compound & symmetry & method & result \\
\hline
CsAg2IrCl8 & P-1, #2 & r²SCAN+rVV10 & mean Cs Bader volume 37.3 Å^3; mean Ag Bader volume 18.9 Å^3; mean Ir Bader volume 14.0 Å^3; mean Cl Bader volume 28.1 Å^3 \\
K$_{5}$BaH$_{7}$ & Cmcm & r2SCAN & mean K Bader volume 23.9 Å^3; mean Ba Bader volume 30.4 Å^3; mean H Bader volume 19.8 Å^3 \\
HfPdGa$_{2}$ & Pnma & r2SCAN & mean Hf Bader volume 14.8 Å^3; mean Pd Bader volume 18.8 Å^3; mean Ga Bader volume 15.9 Å^3 \\
CaMg2Ni & Cmcm & r2SCAN & mean Ca Bader volume 16.0 Å^3; mean Mg Bader volume 14.1 Å^3; mean Ni Bader volume 43.2 Å^3 \\
Sr$_{3}$PtAu & P2$_{1}$/c & r2SCAN & mean Sr Bader volume 24.7 Å^3; mean Pt Bader volume 43.0 Å^3; mean Au Bader volume 47.1 Å^3 \\
C$_{18}$H$_{26}$N$_{2}$O$_{14}$S$_{2}$ & P$\bar{1}$ & r²SCAN+rVV10 & mean C Bader volume 9.0 Å^3; mean H Bader volume 4.1 Å^3; mean O Bader volume 17.4 Å^3; mean N Bader volume 10.5 Å^3; mean S Bader volume 5.2 Å^3 \\
Y$_{4}$Pd$_{3}$Pt & Pm & r2SCAN & mean Y Bader volume 16.0 Å^3; mean Pd Bader volume 27.7 Å^3; mean Pt Bader volume 30.4 Å^3 \\
SrBiMnSbO$_{6}$ & Pc & r²SCAN+U & mean Sr Bader volume 16.1 Å^3; mean Bi Bader volume 17.9 Å^3; mean Mn Bader volume 9.9 Å^3; mean Sb Bader volume 9.0 Å^3; mean O Bader volume 13.5 Å^3 \\
RbYbP4O12 & P21/c & r2SCAN & mean Rb Bader volume 26.7 Å^3; mean Yb Bader volume 11.8 Å^3; mean P Bader volume 2.9 Å^3; mean O Bader volume 15.4 Å^3 \\
CdIn6Br8 & R-3 & r²SCAN+rVV10 & mean Cd Bader volume 16.6 Å^3; mean In Bader volume 31.4 Å^3; mean Br Bader volume 36.0 Å^3 \\
Ta$_{2}$Ir$_{2}$AlSb & I$\bar{4}$2d & r2SCAN & mean Ta Bader volume 15.1 Å^3; mean Ir Bader volume 27.8 Å^3; mean Al Bader volume 6.8 Å^3; mean Sb Bader volume 21.2 Å^3 \\
Zr$_{2}$TiInC & P4/mmm & r2SCAN & mean Zr Bader volume 15.8 Å^3; mean Ti Bader volume 12.6 Å^3; mean In Bader volume 30.1 Å^3; mean C Bader volume 15.0 Å^3 \\